| Compound | Symmetry | System | Functional | Result |
|---|---|---|---|---|
| AgCu7O4 | P2/m | +1.5% biaxial strain in the (010) plane, other dimensions held | DFT (PBEsol) | mean distance to the nearest neighbour 1.873 Å; shortest distance from Cu to its first shell of neighbours 1.836 Å; longest distance from Cu to its first shell of neighbours 1.871 Å |
| B2 FeSi | - | - | PET-OMat-S (machine-learned potential) | volume 10.5 Å³ per atom |